First-principles data

When CsBeAsO₄ (Pna2₁, No. 33) is calculated with HSE, the theoretical minimum vertical gap between the valence and conduction bands is 6.16 eV and the theoretical E_gap with SO coupling is 6.16 eV.
When IrPtCu₂ (R3̄m, No. 166) is calculated with r²SCAN, the SOC-corrected cohesive energy is 4.88 eV/atom.